Computed values

PW91 predicts that B2 RuSi has a cell volume per atom of 13 Å³/atom.
PBE gives LiInO (P4/mmm) (remark: doubtful: it includes the strain energy of another functional's geometry) a heat of formation of -1.1 eV per atom.
PBE+D3(BJ) gives ordered AlSe0.5S0.5 (P-6m2) (+0.75% biaxial strain in the (0001) plane) a theoretical lowest direct bandgap of 2.243 eV.
PBEsol predicts that GaIn6P7 (R3m) (-2.4% biaxial strain in the (0001) plane, other dimensions held) has a reciprocal of the direction-averaged inverse hole effective mass of 0.158 m₀, an E_strain of 15.40 meV per atom and an average in-plane stress (tensile positive) of -4.392 GPa.
r2SCAN gives Nb2Co2O7 (C2/c) a maximum atom-resolved spin moment of 2.620 μ_B.
RPBE+D3 predicts that In (P6/mmm) has a density of states within about 0.2 eV of the Fermi energy of 0.588 states/eV per atom and an average Fermi velocity of 12.49 10⁵ m/s.
When MgSiO3 (enstatite, Pbca) at ambient pressure is measured, the band gap is 8.8 eV (300 K, normal-incidence specular reflectance). HSE06@PBE predicts that high-temperature clinoenstatite (MgSiO3) (C2/c) (at 2.5 GPa) has a theoretical Eg of 6.7 eV.
rVV10 predicts that orthorhombic CuTe has a theoretical Eg of 0.0 eV.
PBEsol gives ordered Hg0.25Mg0.75S (Pm) (at 4.5 GPa) a cell volume per atom of 22 Å³/atom.
PBEsol gives Al4P2BiSb (Pmm2) (-2.4% uniaxial strain along [010]) a lowest zone-center optical phonon frequency (negative if imaginary) of 40.20 cm⁻¹.
PBE+D3(BJ) predicts that ordered MoS0.25Se0.25Te1.5 (Pm) (-1% uniaxial strain along [010]) has a theoretical lowest direct bandgap of 0.682 eV.
SevenNet-l3i5 (machine-learned potential) gives CoHgAsBr (P3m1) a heat of formation of 0.0 eV per atom.